Calculated properties

* ordered InTe0.25Se0.25S0.5 in Pm, No. 6, 2D sheet, 1 layer thick: rev-vdW-DF2 average electron effective mass 0.20 m_0
* ordered GaAl0.5In0.5O3 in R3, No. 146: PBEsol average electron effective mass 0.25 m_0
* InGaAlSbAs2 in C2, No. 5: PBEsol (remark: doubtful: the gap is so narrow that the bands may be inverted) average electron effective mass 0.03 m_0
* ordered PbS0.6Te0.4 in R-3m, No. 166: LDA (remark: doubtful) average electron effective mass 0.12 m_0
* GeSb2SeTe3 in R3m: r²SCAN+rVV10 (remark: doubtful) average electron effective mass 0.13 m_0
* ordered Mg0.25Cd0.75S0.375Se0.625 in Cm, No. 8: r2SCAN average electron effective mass 0.15 m_0
* yttrium oxyselenide (Y2O2Se) in I4/mmm, No. 139: TASK (remark: doubtful) average electron effective mass 5.92 m_0
* Hf2ZrS6 in C2/m, No. 12: RPBE (remark: doubtful) average electron effective mass 0.59 m_0